Simulation summary

Q: What does r2SCAN give for Ge dangling bond with two Ge and one O back bonds near the Ge(001)/Al2O3 interface (0.3 Å into the Ge from interface 2, the lower (001) face of Ge against Al2O3, total charge 0, reaction: Ge-H + HF → Ge-F + H2) (remark: one path at one site in one model; the products have a lower arrangement; not checked against measurements)?
A: The product-state energy referenced to the isolated neutral passivated defect and gaseous HF is 0.76 eV.